Computed values

Q: What does r2SCAN give for an In atom (bonded to 5 O; to 6 O without the defect; 3.28 Å from the defect) at interstitial H (charge -1; as H on metal; nearest metals Zn at 1.7 Å, In at 1.8 Å, Zn at 3.0 Å, In at 3.2 Å and In at 3.3 Å) in In-Zn-O in the amorphous phase (In:Zn at. ratio 2:1) (remark: such values missed their lab check, which had only other elements; a learned potential made the glass; usually not the lowest form at this charge)?
A: The quadrupole coupling C_Q of ¹¹⁵In is -252 MHz and the field-gradient asymmetry η is 0.37.

Task: estimate the r2SCAN result for an O atom (bonded to 2 Ga and 1 Zn; 2.93 Å from the defect) at an O vacancy holding two H (charge 0; as two H on metals; the missing O was bonded to 3 Ga; nearest metals Ga at 1.8 Å, Ga at 2.0 Å, Ga at 2.4 Å, Ga at 2.8 Å and Zn at 3.2 Å) in amorphous In-Ga-Zn oxide (In:Ga:Zn = 1:4:1) (remark: such values missed their lab check; a learned potential made the glass).
Answer: quadrupole coupling C_Q of ¹⁷O 4.33 MHz and field-gradient asymmetry η 0.78

Task: estimate the r2SCAN result for CoSi2 (space group Fm-3m) (fluorite-type structure, under a constant hydrostatic tension of 2 GPa, in tension along [100], other stresses relaxed, stress and strain counted from the hydrostatic state) (remark: run without spin, though a magnetic state lies lower at the highest stress; past the first instability in r2SCAN).
Answer: true tensile stress (at 15% tensile strain) 15.0 GPa, true tensile stress (at 17.5% tensile strain) 16.8 GPa, true tensile stress (at 20% tensile strain) 19.0 GPa, true tensile stress (at 22.5% tensile strain) 21.8 GPa, true tensile stress (at 25% tensile strain) 24.5 GPa and true tensile stress (at 27.5% tensile strain) 27.0 GPa

Task: estimate the r2SCAN-D4/SMD//B3LYP-D4 with no outer waters and a literature proton hydration energy result for the loss of H⁺ and H₂O from [Co(CH₂N₅)(H₂O)₅]⁺ to give [Co(CH₂N₅)(OH)(H₂O)₃] in water (ligand, in any protonation state: 5-aminotetrazolate) (remark: the same calculation in ωB97M-V/SMD missed its lab check; the method's mean absolute error on like measurements is 4.0 log units).
Answer: pKa at 25 °C 9.1